Simulation summary

Calculations on cubic IrOsYb2 (#225) with r2SCAN+rVV10 yield a calculated density of 16.41 g cm⁻³, a decomposition energy (negative if stable) of 290 meV/atom, a cohesive energy Ec of 5.37 eV atom⁻¹ and an electronic density of states at the Fermi level N(EF) of 1.41 per eV per atom.
Calculations on tetragonal HMg4Y4 (#123) with r2SCAN yield a maximum local magnetic moment of 0.11 Bohr magnetons, a magnetisation μ0M of 0.00 T, an absolute spin polarisation at the Fermi level of 1 % and an energy of the lowest non-ferromagnetic order relative to the ferromagnetic state of 6.9 meV per magnetic atom.
With r2SCAN, we obtain for the (100) surface plane of orthorhombic BS3Tb (#33) an E_surf of 0.45 J m⁻².
With r2SCAN+rVV10, we obtain for orthorhombic Cu3K3SSe2 (#59) a ΔEf of -0.78 eV atom⁻¹.